Computed values

* Ti$_2$TlC in P6$_3$/mmc: r2SCAN density 8.49 g/cm³, cohesive energy 5.45 eV/atom, states at Fermi level 0.283 per eV per atom; vs expt.: density = 8.59 g/cm³ (X-ray diffraction)
* demicheleite-(I) (bismuth thioiodide): rev-vdW-DF2 density 6.06 g/cm³; vs expt.: density = 6.87 g/cm³ (298 K, X-ray)
* TiTeSe in P$\bar{3}$m1: r2SCAN density 5.47 g/cm³, energy above competing phases 24 meV/atom, cohesive energy 4.21 eV/atom, states at Fermi level 0.35 per eV per atom; vs expt.: TiTeSe (CdI2 type, P-3m1): density = 5.79 g/cm³ (X-ray diffraction)
* PrAgCl4 in P3: r²SCAN+rVV10 density 4.74 g/cm³, energy above competing phases 18 meV/atom